{"compound": "PdZn₅", "space_group": "P6̄2m", "method": "HSE06", "density of states within about 0.2 eV of the Fermi level [states/eV per atom]": 0.222}
{"compound": "C11b Ti₂Pd", "system": "(101) face, 11.8 Å thick", "method": "r²SCAN", "density of states within about 0.2 eV of the Fermi level [states/eV per atom]": 0.927}
{"compound": "Pd7Ag6", "space_group": "R-3m", "system": "(10-11) surface, 4.4 Å film", "method": "GGA-PBEsol", "density of states within about 0.2 eV of the Fermi level [states/eV per atom]": 0.923}
{"compound": "ZrAuIn", "space_group": "P63mc", "system": "(11-20) surface, 9.1 Å film", "method": "HSE06", "density of states within about 0.2 eV of the Fermi level [states/eV per atom]": 0.564}
{"compound": "Nb4Au", "space_group": "C2/m", "system": "(100) surface, 20.2 Å film", "method": "HSEsol", "density of states within about 0.2 eV of the Fermi level [states/eV per atom]": 0.834}
{"compound": "LuCo₂Ge₂", "space_group": "I4/mmm", "system": "(100) face, 3.9 Å thick", "method": "HISS", "density of states within about 0.2 eV of the Fermi level [states/eV per atom]": 0.505}
{"compound": "MgPd₇Sb₂As₂", "space_group": "C2/m", "system": "(001) face, 15.0 Å thick", "method": "HSE06", "density of states within about 0.2 eV of the Fermi level [states/eV per atom]": 0.416}
{"compound": "CaRuGa₂", "space_group": "Pnma", "system": "(001) face, 8.8 Å thick", "method": "HSE06", "density of states within about 0.2 eV of the Fermi level [states/eV per atom]": 0.439}
{"compound": "Ta₂Se", "space_group": "P4/nmm", "method": "LDA", "density of states within about 0.2 eV of the Fermi level [states/eV per atom]": 0.660}
{"compound": "PdSn", "space_group": "P63/mmc", "system": "(10-10) surface, 10.6 Å film", "method": "HISS", "density of states within about 0.2 eV of the Fermi level [states/eV per atom]": 0.401}
{"compound": "CaLa₅Au₆", "space_group": "Immm", "system": "(001) face, 15.7 Å thick", "method": "GGA-PBEsol", "remark": "doubtful", "density of states within about 0.2 eV of the Fermi level [states/eV per atom]": 0.765}
{"compound": "BaMgAg2In", "space_group": "I-4m2", "system": "(100) surface, 6.8 Å film", "method": "GAM", "remark": "doubtful", "density of states within about 0.2 eV of the Fermi level [states/eV per atom]": 0.516}
{"compound": "W5As4", "space_group": "I4/m", "system": "(110) surface, 6.8 Å film", "method": "HISS", "density of states within about 0.2 eV of the Fermi level [states/eV per atom]": 0.388}
{"compound": "EuAu₂Ge₂", "space_group": "I4/mmm", "system": "(100) face, 8.8 Å thick", "method": "HSE06", "remark": "doubtful", "density of states within about 0.2 eV of the Fermi level [states/eV per atom]": 0.325}
{"compound": "Ta₂PdAl₃", "space_group": "P6₃/mmc", "system": "(101̄0) face, 4.5 Å thick", "method": "GGA-PBEsol", "density of states within about 0.2 eV of the Fermi level [states/eV per atom]": 1.022}
{"compound": "Zr₃Rh₂PdAl₃", "space_group": "P6̄2m", "system": "(101̄0) face, 18.5 Å thick", "method": "GGA-PBEsol", "density of states within about 0.2 eV of the Fermi level [states/eV per atom]": 0.678}